Relaxed structures from a DFT study of Ga on As's site at the As core of the perfect 60° dislocation in GaAs (F-43m)

They can include metastable forms and reference structures, such as a clean host or a free molecule. Learned potentials proposed many of the starting structures, and made any amorphous part.

The defect in the dipole's cell (As287Ga289, charge +1, net moment 1 μB), relaxed in r2SCAN:
576
Lattice="18.9511 -19.7375 -0.8986 22.6495 19.7375 0.508 0 0 16.0337" pbc="T T T"
As 24.816 -0.434 -0.211
As 23.008 -3.707 0.031
Ga 18.319 -2.874 0.029
Ga 25.316 -2.87 0.03
As 16.073 -3.735 0.125
As 20.654 -16.861 0.203
Ga 23.031 -16.033 0.207
As 23.193 -13.564 0.238
As 25.606 -10.277 0.241
Ga 20.924 -9.451 0.228
As 20.867 -6.989 0.175
As 27.954 -6.915 0.218
Ga 16.249 -6.184 0.239
Ga 23.175 -6.171 0.155
As 30.335 -3.431 0.197
As 11.034 -0.788 0.206
Ga 16.131 -16.037 0.259
As 16.278 -13.582 0.32
Ga 25.554 -12.769 0.261
Ga 18.581 -12.739 0.262
As 18.62 -10.282 0.268
Ga 27.949 -9.433 0.283
Ga 30.297 -5.986 0.28
Ga 14.061 -9.477 0.387
As 13.994 -7.049 0.401
Ga 11.62 -3.161 0.353
As 11.78 -10.293 0.499
Ga 32.88 -2.736 0.493
Ga 9.46 -6.485 0.56
As 9.447 -4.113 0.62
As 7.139 -7.092 0.687
As 40.446 -0.437 0.656
As 33.51 -0.317 0.729
Ga 35.923 0.444 0.684
Ga 5.126 -2.894 0.832
As 36.468 2.867 0.828
As 5.57 -0.463 1.017
Ga 1.223 0.439 1.047
Ga 32.142 3.962 0.998
As 32.132 6.351 1.048
Ga 34.445 7.037 0.95
Ga 7.921 0.233 1.065
As 8.803 2.676 1.143
As 29.905 3.103 1.138
Ga 29.801 10.242 1.14
Ga 27.557 7.056 1.23
As 27.51 9.473 1.241
Ga 11.33 3.47 1.316
As 11.31 6.013 1.279
Ga 13.654 6.933 1.348
As 13.655 9.452 1.288
Ga 22.97 10.276 1.343
Ga 25.317 13.574 1.318
Ga 25.442 3.736 1.415
As 18.406 6.156 1.42
As 25.308 6.178 1.351
Ga 20.713 6.983 1.408
As 20.666 9.443 1.375
Ga 16.003 10.278 1.356
As 23.017 12.731 1.367
As 16.063 12.765 1.356
Ga 18.425 13.56 1.393
As 25.47 16.024 1.391
As 16.256 2.847 1.493
As 23.206 2.857 1.514
Ga 18.563 3.693 1.51
As 18.625 16.024 1.451
Ga 21.001 16.866 1.456
As 14.366 -0.501 1.713
Ga 16.639 0.397 1.722
Ga 23.613 0.42 1.749
As 21.354 -0.44 1.775
As 28.27 -0.357 1.787
As 19.509 -3.712 2.047
Ga 21.787 -2.88 2.006
As 26.6 -3.654 2.077
Ga 14.891 -2.915 2.109
Ga 28.947 -2.768 2.131
Ga 30.27 0.9 2.071
As 17.211 -16.882 2.25
Ga 19.546 -16.022 2.216
Ga 22.041 -12.733 2.239
As 22.092 -10.267 2.233
Ga 24.421 -9.452 2.234
As 17.411 -7.007 2.235
As 24.385 -6.976 2.174
Ga 19.691 -6.169 2.171
Ga 26.712 -6.133 2.198
As 19.713 -13.563 2.258
Ga 15.182 -12.731 2.337
As 29.117 -10.302 2.309
Ga 17.479 -9.456 2.276
As 31.476 -6.877 2.316
Ga 9.707 -0.876 2.322
As 15.197 -10.295 2.369
Ga 12.839 -6.242 2.419
As 12.692 -3.81 2.426
Ga 10.632 -9.527 2.528
Ga 33.856 -6.115 2.456
As 34.018 -3.632 2.503
As 10.591 -7.122 2.58
Ga 8.468 -3.063 2.589
Ga 36.458 -2.859 2.562
Ga 6.075 -6.218 2.711
As 36.983 -0.43 2.677
Ga 39.369 0.421 2.668
As 6.185 -3.784 2.783
Ga 32.577 0.727 2.777
Ga 35.468 3.786 2.852
As 35.542 6.208 2.932
As 2.309 -0.42 3.045
As 33.176 3.083 2.972
Ga 4.713 0.403 3.118
As 5.22 2.848 3.106
Ga 7.655 3.61 3.113
Ga 30.996 7.107 3.076
As 30.959 9.509 3.129
Ga 28.761 3.897 3.16
As 7.768 6.106 3.173
As 28.717 6.304 3.218
Ga 10.139 6.913 3.255
As 24.112 9.454 3.339
Ga 12.489 10.333 3.27
Ga 26.393 10.3 3.262
As 26.426 12.736 3.3
As 12.693 2.792 3.375
As 26.596 2.912 3.426
As 14.893 6.154 3.377
As 21.883 6.162 3.417
Ga 17.223 6.986 3.411
Ga 24.162 7.006 3.359
As 17.186 9.459 3.369
Ga 19.515 10.272 3.38
As 19.575 12.736 3.394
Ga 21.904 13.567 3.384
As 22.105 16.024 3.448
Ga 24.44 16.889 3.428
As 19.766 2.863 3.541
Ga 15.029 3.679 3.458
Ga 22.042 3.706 3.503
Ga 13.186 0.375 3.673
Ga 20.154 0.417 3.737
Ga 27.038 0.497 3.738
As 17.887 -0.436 3.757
As 24.816 -0.432 3.797
As 23.009 -3.706 4.038
Ga 18.325 -2.873 4.027
Ga 25.316 -2.868 4.038
As 16.083 -3.744 4.11
As 20.662 -16.861 4.208
Ga 23.041 -16.023 4.205
As 23.194 -13.557 4.243
As 25.608 -10.273 4.248
Ga 20.925 -9.451 4.234
As 20.868 -6.989 4.181
As 27.955 -6.912 4.228
Ga 16.255 -6.191 4.238
Ga 23.176 -6.17 4.162
As 30.335 -3.429 4.205
Ga 16.13 -16.035 4.265
As 16.279 -13.58 4.325
Ga 25.555 -12.764 4.267
Ga 18.581 -12.738 4.268
As 18.621 -10.281 4.274
Ga 27.95 -9.428 4.294
Ga 30.298 -5.983 4.29
As 11.047 -0.613 4.282
Ga 14.063 -9.48 4.383
As 13.998 -7.053 4.388
As 11.782 -10.293 4.504
Ga 11.564 -3.015 4.485
Ga 32.88 -2.735 4.501
Ga 9.435 -6.326 4.59
As 7.143 -7.047 4.708
As 9.37 -3.915 4.67
As 40.449 -0.435 4.661
As 33.511 -0.317 4.738
Ga 35.924 0.445 4.691
Ga 5.238 -2.817 4.821
As 36.469 2.868 4.835
As 6.056 -0.472 4.96
Ga 1.227 0.435 5.045
Ga 32.14 3.964 5.007
Ga 34.444 7.037 4.957
As 8.948 2.871 5.145
As 29.904 3.105 5.146
As 32.131 6.353 5.057
Ga 8.909 0.434 5.203
Ga 27.563 7.071 5.24
Ga 29.81 10.278 5.154
Ga 11.429 3.579 5.336
As 11.346 6.085 5.292
As 13.669 9.478 5.298
As 27.52 9.493 5.252
Ga 25.347 13.596 5.324
Ga 25.445 3.743 5.424
As 18.413 6.167 5.43
As 25.314 6.187 5.36
Ga 13.683 6.971 5.361
Ga 20.72 6.992 5.418
As 20.675 9.452 5.384
Ga 16.015 10.292 5.365
Ga 22.98 10.287 5.352
As 23.04 12.744 5.374
As 16.07 12.775 5.365
Ga 18.431 13.566 5.402
As 25.559 16.046 5.389
As 16.268 2.857 5.508
As 23.209 2.862 5.524
Ga 18.57 3.704 5.523
As 18.63 16.028 5.459
Ga 21.007 16.868 5.462
As 14.476 -0.508 5.667
Ga 16.707 0.415 5.732
As 21.356 -0.436 5.784
As 28.268 -0.355 5.796
Ga 23.615 0.423 5.758
Ga 21.788 -2.878 6.012
As 19.509 -3.711 6.05
As 26.599 -3.652 6.086
Ga 14.927 -2.925 6.099
Ga 28.946 -2.767 6.139
Ga 30.269 0.901 6.078
Ga 19.548 -16.02 6.215
Ga 22.042 -12.731 6.247
As 22.092 -10.266 6.241
Ga 24.421 -9.45 6.241
As 17.412 -7.007 6.24
As 24.385 -6.974 6.182
Ga 19.692 -6.168 6.176
Ga 26.711 -6.131 6.208
As 17.212 -16.881 6.254
As 19.713 -13.561 6.264
Ga 15.182 -12.729 6.342
As 29.119 -10.295 6.322
Ga 17.48 -9.456 6.282
As 31.476 -6.874 6.326
As 15.197 -10.293 6.371
Ga 12.859 -6.269 6.409
As 12.742 -3.849 6.413
Ga 10.628 -9.508 6.517
Ga 33.856 -6.113 6.465
As 34.018 -3.631 6.512
As 10.592 -7.099 6.562
Ga 36.457 -2.858 6.568
Ga 6.064 -6.208 6.744
As 36.983 -0.43 6.683
Ga 39.368 0.422 6.669
As 6.137 -3.773 6.837
Ga 8.436 -3.109 6.781
Ga 32.576 0.728 6.784
Ga 4.838 0.391 6.939
Ga 35.467 3.787 6.858
As 35.542 6.209 6.937
As 2.389 -0.423 6.994
As 33.176 3.083 6.979
As 5.251 2.85 7.084
Ga 30.996 7.112 7.083
As 30.96 9.515 7.135
Ga 7.673 3.629 7.158
Ga 28.762 3.899 7.169
As 7.775 6.121 7.176
As 28.718 6.307 7.226
As 9.076 -0.764 7.262
Ga 10.144 6.923 7.275
As 24.113 9.457 7.349
Ga 12.491 10.337 7.283
Ga 26.393 10.303 7.274
As 26.421 12.739 7.319
As 12.684 2.731 7.37
As 26.596 2.914 7.435
As 14.889 6.141 7.387
As 21.885 6.164 7.427
Ga 17.217 6.981 7.422
Ga 24.163 7.008 7.368
As 17.186 9.456 7.377
Ga 19.516 10.273 7.389
As 19.581 12.737 7.4
Ga 21.912 13.571 7.387
As 22.127 16.028 7.444
Ga 24.473 16.894 7.402
Ga 13.164 0.261 7.544
Ga 15.006 3.657 7.472
Ga 22.043 3.709 7.513
As 19.769 2.865 7.552
Ga 27.037 0.499 7.747
As 17.905 -0.436 7.778
As 24.814 -0.43 7.808
Ga 20.165 0.419 7.755
As 23.008 -3.705 8.046
Ga 18.332 -2.875 8.036
Ga 25.315 -2.866 8.046
As 16.092 -3.746 8.121
As 20.668 -16.862 8.202
Ga 23.047 -16.039 8.194
As 23.197 -13.567 8.243
Ga 20.925 -9.449 8.242
As 20.868 -6.987 8.189
As 27.954 -6.911 8.238
Ga 16.261 -6.191 8.245
Ga 23.175 -6.169 8.17
As 30.334 -3.429 8.214
Ga 16.131 -16.035 8.269
As 16.28 -13.581 8.329
Ga 25.554 -12.762 8.274
Ga 18.581 -12.737 8.274
As 18.621 -10.28 8.281
As 25.606 -10.271 8.256
Ga 27.949 -9.427 8.306
Ga 30.297 -5.983 8.3
Ga 14.066 -9.484 8.39
As 14.005 -7.06 8.394
As 11.779 -10.284 8.498
Ga 11.661 -3.052 8.454
Ga 32.879 -2.735 8.509
As 11.173 -0.683 8.491
Ga 9.467 -6.387 8.613
As 40.473 -0.436 8.645
As 7.155 -7.058 8.718
As 9.476 -4.004 8.728
As 33.51 -0.317 8.745
Ga 35.922 0.444 8.696
As 36.47 2.866 8.839
Ga 5.167 -2.857 8.874
Ga 1.265 0.433 9
Ga 32.141 3.964 9.014
Ga 34.443 7.044 8.957
As 5.719 -0.434 9.062
As 32.132 6.353 9.063
Ga 8.111 0.381 9.161
As 8.834 2.768 9.178
As 29.906 3.102 9.153
Ga 27.562 7.068 9.249
Ga 29.81 10.271 9.164
Ga 11.368 3.476 9.327
As 11.319 6.02 9.295
As 13.659 9.458 9.306
As 27.52 9.488 9.261
Ga 25.329 13.588 9.34
Ga 25.444 3.742 9.434
As 18.408 6.16 9.439
As 25.313 6.186 9.369
Ga 13.657 6.94 9.364
Ga 20.715 6.987 9.426
As 20.67 9.448 9.393
Ga 16.006 10.281 9.372
Ga 22.974 10.282 9.361
As 23.027 12.739 9.385
As 16.067 12.768 9.372
Ga 18.429 13.563 9.406
As 25.502 16.042 9.413
As 16.258 2.845 9.515
As 23.208 2.861 9.533
Ga 18.56 3.696 9.531
As 18.634 16.026 9.46
Ga 21.014 16.868 9.454
As 14.45 -0.529 9.651
Ga 16.681 0.399 9.735
As 21.355 -0.437 9.802
As 28.268 -0.356 9.805
Ga 23.613 0.423 9.772
Ga 21.789 -2.879 10.023
As 19.512 -3.712 10.062
As 26.597 -3.652 10.095
Ga 14.934 -2.927 10.115
Ga 28.945 -2.767 10.148
Ga 30.27 0.9 10.092
Ga 19.549 -16.024 10.216
Ga 22.042 -12.736 10.248
As 22.09 -10.269 10.247
As 24.383 -6.975 10.191
Ga 19.693 -6.169 10.187
Ga 26.71 -6.131 10.218
As 17.213 -16.882 10.257
As 19.713 -13.564 10.269
Ga 15.186 -12.736 10.349
As 29.117 -10.311 10.328
Ga 17.481 -9.457 10.292
Ga 24.419 -9.452 10.251
As 17.413 -7.007 10.251
As 31.475 -6.88 10.333
As 15.201 -10.302 10.376
Ga 12.871 -6.291 10.425
As 12.763 -3.88 10.425
Ga 10.637 -9.541 10.532
Ga 33.855 -6.117 10.471
As 34.019 -3.634 10.517
As 10.613 -7.143 10.584
Ga 36.46 -2.86 10.571
Ga 6.067 -6.22 10.746
As 36.99 -0.431 10.682
Ga 39.377 0.421 10.657
As 6.154 -3.787 10.845
Ga 8.454 -3.112 10.767
Ga 32.58 0.726 10.793
Ga 35.47 3.784 10.862
As 35.543 6.206 10.937
As 2.265 -0.416 11.035
As 33.178 3.081 10.985
As 9.054 -0.749 11.118
Ga 4.629 0.444 11.051
As 5.206 2.867 11.113
Ga 30.996 7.103 11.091
As 30.962 9.504 11.143
Ga 7.644 3.638 11.168
Ga 28.761 3.894 11.176
As 7.758 6.123 11.191
As 28.718 6.301 11.234
Ga 10.137 6.899 11.275
Ga 12.486 10.328 11.289
Ga 26.391 10.298 11.282
As 26.419 12.734 11.326
As 12.666 2.709 11.37
As 26.596 2.91 11.443
As 14.877 6.129 11.392
As 21.88 6.159 11.435
Ga 17.207 6.972 11.428
Ga 24.16 7.004 11.377
As 17.178 9.448 11.385
As 24.109 9.453 11.358
Ga 19.507 10.266 11.397
As 19.568 12.731 11.409
Ga 21.896 13.564 11.398
Ga 24.422 16.887 11.428
Ga 13.136 0.244 11.533
Ga 14.987 3.646 11.473
Ga 22.037 3.704 11.522
As 22.091 16.022 11.458
As 19.761 2.861 11.56
As 17.878 -0.441 11.79
As 24.814 -0.433 11.818
Ga 20.145 0.415 11.767
Ga 27.037 0.495 11.757
Ga 18.333 -2.876 12.048
As 16.096 -3.744 12.138
As 23.006 -3.707 12.058
Ga 25.313 -2.869 12.057
As 20.645 -16.858 12.22
Ga 23.019 -16.017 12.217
As 20.865 -6.99 12.201
As 27.954 -6.916 12.245
Ga 23.173 -6.171 12.181
As 30.337 -3.43 12.222
Ga 16.135 -16.037 12.279
As 16.279 -13.581 12.343
As 23.187 -13.553 12.259
Ga 25.55 -12.763 12.29
Ga 18.582 -12.741 12.284
As 18.618 -10.282 12.293
As 25.604 -10.272 12.268
Ga 20.924 -9.453 12.252
Ga 27.949 -9.434 12.311
Ga 16.263 -6.19 12.259
Ga 30.298 -5.986 12.306
Ga 14.075 -9.505 12.399
As 14.019 -7.086 12.402
Ga 11.64 -3.04 12.429
As 11.791 -10.315 12.506
Ga 32.884 -2.735 12.516
As 11.121 -0.669 12.456
Ga 9.466 -6.406 12.61
As 7.153 -7.071 12.722
As 9.471 -4.024 12.712
As 40.42 -0.436 12.667
Ga 35.935 0.445 12.702
As 33.52 -0.317 12.751
As 36.471 2.87 12.848
Ga 5.146 -2.871 12.865
Ga 8.079 0.325 13.042
Ga 1.179 0.447 13.039
Ga 32.141 3.958 13.021
Ga 34.449 7.02 12.966
As 5.672 -0.448 13.056
As 32.133 6.345 13.07
As 8.806 2.728 13.169
As 29.905 3.098 13.161
Ga 29.809 10.259 13.169
Ga 11.333 3.447 13.318
As 11.311 5.999 13.302
Ga 27.56 7.062 13.256
As 13.653 9.447 13.314
As 27.517 9.481 13.268
Ga 25.32 13.578 13.344
Ga 25.443 3.737 13.441
As 18.401 6.152 13.446
As 25.31 6.181 13.376
Ga 13.647 6.927 13.37
Ga 20.708 6.981 13.434
As 20.664 9.441 13.401
Ga 15.999 10.274 13.381
Ga 22.968 10.276 13.368
As 23.018 12.733 13.392
As 16.06 12.761 13.381
Ga 18.42 13.557 13.416
As 25.485 16.031 13.416
As 16.242 2.837 13.52
As 23.207 2.858 13.54
Ga 18.549 3.688 13.538
As 18.617 16.021 13.473
Ga 20.989 16.863 13.472
As 14.386 -0.529 13.698
Ga 16.639 0.388 13.747
As 21.347 -0.439 13.809
As 28.27 -0.359 13.812
Ga 23.608 0.42 13.779
Ga 21.785 -2.88 14.035
As 19.505 -3.712 14.078
As 26.599 -3.655 14.102
Ga 14.931 -2.922 14.127
Ga 30.274 0.895 14.092
Ga 19.544 -16.023 14.239
As 24.384 -6.976 14.2
Ga 19.689 -6.168 14.199
Ga 26.711 -6.134 14.224
Ga 28.947 -2.77 14.155
As 17.209 -16.883 14.274
As 19.711 -13.563 14.283
Ga 22.04 -12.734 14.268
As 22.09 -10.268 14.26
As 29.115 -10.316 14.335
Ga 17.477 -9.455 14.305
Ga 24.419 -9.452 14.261
As 17.408 -7.004 14.268
As 31.473 -6.883 14.341
Ga 15.183 -12.732 14.365
As 15.195 -10.295 14.401
Ga 12.874 -6.313 14.418
As 12.768 -3.904 14.384
Ga 10.641 -9.57 14.531
Ga 33.853 -6.119 14.481
As 34.016 -3.635 14.529
As 10.62 -7.178 14.57
Ga 36.455 -2.86 14.587
Ga 6.054 -6.238 14.745
Ga 8.423 -3.158 14.731
As 36.982 -0.431 14.702
Ga 39.366 0.421 14.694
As 6.122 -3.809 14.838
Ga 32.583 0.725 14.798
Ga 35.47 3.785 14.876
As 2.236 -0.418 15.038
Ga 4.589 0.447 15.035
As 33.178 3.082 14.995
As 35.542 6.207 14.957
As 8.877 -0.768 15.071
As 5.191 2.861 15.118
Ga 30.995 7.094 15.098
As 30.961 9.493 15.149
Ga 7.637 3.599 15.169
Ga 28.761 3.89 15.184
As 7.758 6.099 15.2
As 28.716 6.296 15.242
Ga 10.131 6.892 15.279
Ga 12.484 10.324 15.296
Ga 26.385 10.289 15.287
As 26.408 12.723 15.331
As 12.647 2.727 15.396
As 14.873 6.127 15.401
As 21.878 6.156 15.442
Ga 17.206 6.969 15.437
Ga 24.157 6.999 15.384
As 17.175 9.444 15.394
As 24.104 9.447 15.364
Ga 19.506 10.263 15.405
As 19.565 12.728 15.417
Ga 21.893 13.561 15.406
Ga 24.415 16.883 15.435
As 26.595 2.907 15.451
Ga 14.99 3.646 15.485
Ga 22.037 3.701 15.528
As 22.085 16.019 15.466
Ga 13.166 0.306 15.641
As 19.761 2.858 15.564
As 17.865 -0.44 15.795
Ga 20.137 0.412 15.773
Ga 27.038 0.494 15.763
